Simulation summary

Within DFT (LDA), a bilayer of WSSe (S-W-Se from the bottom) on MoSe2 sliding from AbA BaB to AbA CbC stacking (site letters run upward, cations lowercase and anions uppercase, layers constrained to equal in-plane lattice constants) (remark: not checked against measurements) is found to have a peak interlayer shear stress (out of AbA BaB stacking) of 735 MPa. PF3* on Al/Ni-terminated NiAl(110) was studied in RPBE//rev-vdW-DF2 (remark: the same calculation in rev-vdW-DF2 missed its lab check), where its adsorption energy (negative if bound) equals -0.50 eV and its formation energy (against HF(g), PH3(g) and H2(g)) equals -1.51 eV. Within LAK ΔSCF on r²SCAN geometries, a Zn atom (neighbours O at 1.90, 1.95, 2.03 and 2.05 Å; nearest metal In at 2.97 Å; 2.39 Å from the defect) at interstitial H (charge +1; as a hydroxyl; nearest metals Zn at 2.4 Å, Zn at 2.4 Å, In at 2.5 Å, Ga at 2.6 Å and Ga at 2.9 Å) in non-crystalline InGaZnO4 formed by cooling at 3 kelvin per picosecond (remark: not checked against measurements; a learned potential made the glass; includes a lasting rearrangement of the glass; without the cell's charged background, about 0.2 eV higher per unit of positive charge) is found to have a core-level Zn 2p binding-energy shift (relative to its element's mean in the defect-free film) of -0.01 eV. Within r²SCAN-D4//ωB97X-D3(BJ), gaseous YH(OMe)2 (name: hydridodimethoxoyttrium) (remark: not checked against measurements) is found to have a vertical ionization energy of 8.26 eV, an adiabatic ionization energy (the cation is rearranged) of 7.24 eV, a vertical electron affinity of 0.44 eV, an adiabatic electron affinity of 0.65 eV and an anion vertical detachment energy of 0.74 eV.